## Mg2ZrTi (P4mm, tetragonal)
PET-OMAD-S (machine-learned potential) results
lowest Γ-point phonon frequency excluding acoustic modes (imaginary reported as negative): 120.7 cm⁻¹

## Pb2HfZrO6 (P1, triclinic), under 6 GPa
PET-OMat-S (machine-learned potential) results
remark: without LO-TO splitting
top zone-centre optical mode: 786 cm⁻¹